ωB97M-V//r2SCAN+rVV10 gives the reaction PH3(g) + H* → PH2* + H2(g) (exchange with a surface group; the molecule's H atom bonds to the surface group's H atom, and the rest of the molecule stays on the surface) at a surface P atom on H-covered In$_{0.5}$Ga$_{0.5}$P(001), 2×2 reconstructed (one hydrogen atom per dimer, 1.28 nm² surface cell) (remark: not checked against measurements; one random arrangement of the alloy) an E$_{ads}$ before reaction (negative = bound) of -0.42 eV, an E$_{rxn}$ (separated products vs. separated reactants) of 0.69 eV, a product-complex energy relative to the separated reactants (products adsorbed, not yet desorbed) of 0.65 eV and a product desorption energy of 0.05 eV.
HSE06-D3(BJ)//r2SCAN+rVV10 predicts that the reaction H2O(g) → OH* + H* (dissociative adsorption) at the two atoms of the upper terrace's last dimer (bare Si and bare Si) on clean Si(001)-2×1 with rebonded SB steps (4.73 nm² cell) (remark: not checked against measurements; the steps were kept buckled, though a level form with spins is lower in some methods) has an E$_{ads}$ before reaction (negative = bound) of -0.93 eV and a ΔE$_{rxn}$ from the separated reactants to the product of -2.48 eV.
RPBE//r2SCAN+rVV10 gives the reaction SiHCl3(g) → SiHCl2* + Cl* (dissociative adsorption) at the two atoms of one dimer (bare Ge and bare Ge) on hydrogen-passivated (2×1) reconstruction of the germanium (001) surface, outside the reaction site (A = 2.56 nm² per surface cell) (remark: not checked against measurements) an E$_{ads}$ before reaction (negative = bound) of 0.14 eV and a ΔE$_{rxn}$ from the separated reactants to the product of -0.62 eV.
r2SCAN+rVV10 predicts that the reaction O-H* + MoF6 → O-MoF5* + HF (first ligand exchange) on hydroxylated monoclinic HfO$_2$($\bar{1}$11) with 2.3 terminal and 2.3 bridging OH/nm² (A = 1.31 nm² per surface cell) (remark: not checked against measurements; other bonds change too) has an E$_{ads}$ before reaction (negative = bound) of -2.90 eV, an E$_{rxn}$ (separated products vs. separated reactants) of -2.73 eV and a product-complex energy relative to the separated reactants (products adsorbed, not yet desorbed) of -2.51 eV.
r2SCAN+rVV10 predicts that the reaction BH3(g) → BH2* + H* (dissociative adsorption; BH2 goes to the Sn atom and H to the Si atom) at the two atoms of one dimer (bare Si and bare Sn) on 2×1-reconstructed clean Si(001) (A = 2.36 nm² per surface cell) (remark: not checked against measurements) has an E$_{ads}$ before reaction (negative = bound) of -1.64 eV and a ΔE$_{rxn}$ from the separated reactants to the product of -1.66 eV.
RPBE//r2SCAN+rVV10 gives the etch step (*N)2(*NH)Si(SH) + HF(g) → (*N)2(*NH)SiF + H2S(g) (HF replacing SH) on (0001) surface of β-Si$_3$N$_4$ terminated by NH$_2$ (6.0 nm⁻²) and NH (6.0 nm⁻²) (simulation cell of 1.50 nm²) (remark: not checked against measurements) an adsorption energy E$_{ads}$ before reaction (negative = exothermic) of -0.23 eV, an energy of reaction for infinitely separated reactants and products of -1.09 eV, an adsorbed product complex energy with respect to the isolated reactants of -1.10 eV and a desorption energy of the gas-phase product of 0.01 eV.
HSE06-D3(BJ)//r2SCAN+rVV10 predicts that the reaction O-Hf(NEt2)3* + H2O → O-Hf(NEt2)2(OH)* + HNEt2 (co-reactant's ligand exchange; following O-H* + Hf(NEt2)4 → O-Hf(NEt2)3* + HNEt2; the grafted Hf is bonded to one O and one OH of the surface) on α-cristobalite SiO2(101) with 4.9 single silanols per nm² (1.63 nm² cell) (remark: not checked against measurements) has an E$_{ads}$ before reaction (negative = bound) of -0.81 eV, an E$_{rxn}$ (separated products vs. separated reactants) of -0.18 eV, a best-site reaction energy including product desorption, from separated reactants to separated products (best of the sites found) of -0.57 eV, a product-complex energy relative to the separated reactants (products adsorbed, not yet desorbed) of -0.82 eV and a product desorption energy of 0.64 eV.
RPBE//r2SCAN+rVV10 predicts that the reaction SiCl2(g) + H* → SiHCl2* (insertion in a surface bond) at a surface Si atom on Si(001)-(2×1):H with a single C atom directly beneath the reaction site (A = 2.36 nm² per surface cell) (remark: not checked against measurements) has an E$_{ads}$ before reaction (negative = bound) of 0.38 eV and a ΔE$_{rxn}$ from the separated reactants to the product of -1.01 eV.
ωB97M-V//r2SCAN+rVV10 gives the reaction Si2H6(g) + H* → Si2H5* + H2(g) (exchange with a surface group; the molecule's Si atom gives one of its own H atoms to the leaving group, and takes the surface's) at a surface Ge atom next to Si on hydrogen-terminated Si(001)-2×1 surface (A = 2.36 nm² per surface cell) (remark: not checked against measurements) an E$_{ads}$ before reaction (negative = bound) of -0.49 eV, an E$_{rxn}$ (separated products vs. separated reactants) of -0.44 eV, a product-complex energy relative to the separated reactants (products adsorbed, not yet desorbed) of -0.52 eV and a product desorption energy of 0.08 eV.
rev-vdW-DF2//r2SCAN+rVV10 predicts that the reaction NH3(g) → NH2* + H* (dissociative adsorption; NH2 goes to the Ga atom and H to the N atom) at two bonded surface atoms (bare Ga and bare N) on GaN(10$\bar{1}$0) surface without adsorbates (A = 1.32 nm² per surface cell) (remark: not checked against measurements) has an E$_{ads}$ before reaction (negative = bound) of -1.51 eV.
rev-vdW-DF2//r2SCAN+rVV10 predicts that the etch step (*C)3CH + H2O(g) → (*C)3C(OH) + H2(g) (H2O replacing H) on diamond(111), with one H on each top C atom (0.88 nm² cell) (remark: not checked against measurements) has an E$_{ads}$ before reaction (negative = bound) of -0.10 eV, a reaction energy at infinite separation of both reactants and products of 0.81 eV, a final-state energy before desorption, relative to the separated reactants of 0.75 eV and an E$_{des}$ of the gaseous product of 0.06 eV.
ωB97M-V//r2SCAN+rVV10 gives the reaction O-H* + InMe3 → O-InMe2* + CH4 (first ligand exchange) on hydroxylated anatase TiO2(001), with 4.7 terminal OH per nm² (1.28 nm² cell) (remark: not checked against measurements) an E$_{ads}$ before reaction (negative = bound) of -0.96 eV and a best-site reaction energy including product desorption, from separated reactants to separated products (best of the sites found) of -2.27 eV.
rev-vdW-DF2//r2SCAN+rVV10 gives the reaction O-H* + SiMe3(NMe2) → O-SiMe3* + HNMe2 (first ligand exchange) on hydroxylated α-Al$_2$O$_3$(0001) with 15.3 bridging OH/nm² (A = 1.37 nm² per surface cell) (remark: not checked against measurements) an E$_{ads}$ before reaction (negative = bound) of -0.73 eV and an E$_{rxn}$ (separated products vs. separated reactants) of -0.44 eV.